crystal & case & theory & remark & result \\
\hline
O vacancy near the interface of a-HfO$_2$ on ML WSe$_2$ & d = 1.5 Å from interface 2 into a-HfO$_2$, local coordination 3 × Hf & HISS & one site in one model; a nearby site is lower; a lower state of another sort isn't counted; a lower structure may be missing; the same calculation in HSE06 missed its lab check & defect effective U parameter centered on charge state +1 0.06 eV \\
N on O's site in amorphous In-Ga-Zn oxide (In:Ga:Zn = 3:1:2) & mean over sites & HSE06 (relaxed in HSE06) & a learned potential made the glass; not checked against measurements, and a related check on crystals missed & effective correlation energy U -0.09 eV \\
N_O in amorphous In-Ga-Zn-O (In:Ga:Zn = 2:1:3) & oxygen site, original nearest neighbors: Zn 1.89 Å, In 2.05 Å, In 2.12 Å & HSE06 (relaxed in HSE06) & a learned potential made the glass; not checked against measurements, and a related check on crystals missed; one site in one model & effective correlation energy U 0.44 eV \\
an interstitial O2 molecule in amorphous In-Ga-Zn oxide (In:Ga:Zn = 1:3:6) & at a site beside a void where it rests at charge 0 as a triplet O2 molecule, with O bonded to no metal, and O bonded to no metal & DD-PBE0 & a learned potential made the glass; not checked against measurements, and a related check on crystals missed; one site in one model; includes a lasting rearrangement of the glass & effective correlation energy U -0.52 eV \\
interfacial Si dangling bond with two Si and one Ge neighbours at SiO$_2$ on Si$_{0.5}$Ge$_{0.5}$(001) coherently strained to Si & at a depth of 0.8 Å in the Si$_{0.5}$Ge$_{0.5}$ from interface 2 & TASK & one site in one model; the same calculation in HSE06 failed its lab check on Si and SiC & defect effective U parameter centered on charge state 0 0.98 eV \\
N_O in a-InGaZnO$_4$ & where the host O atom was bonded to Zn at 2.16 Å and to In at 2.06, 2.21 and 2.24 Å & HSE06 & a learned potential made the glass; not checked against measurements, and a related check on crystals missed; a single hole may be bound too weakly; one site in one model; includes a lasting rearrangement of the glass & effective correlation energy U 0.51 eV \\
near-interfacial silicon vacancy in a SiO$_2$/Si$_{0.75}$Ge$_{0.25}$ heterostructure ((110) orientation, Si$_{0.75}$Ge$_{0.25}$ strained in plane to match silicon) & 4.5 Å from interface 2 on the Si$_{0.75}$Ge$_{0.25}$ side, at a site with 1 Ge and 3 Si nearest neighbours & HSE06 & one site in one model; a nearby site is lower; a lower state of another sort isn't counted; a broken-symmetry spin state; this method missed its lab check & defect effective U parameter centered on charge state -1 0.36 eV \\
(O$_2$)_i in a-InGaO (In:Ga = 1:5) & site bordering a void, geometry at charge 0: spin-triplet O$_2$, one O without metal bonds, the other with d(O–Ga) = 2.34 Å & HISS & a learned potential made the glass; not checked against measurements, and a related check on crystals missed; one site in one model & effective correlation energy U 0.88 eV \\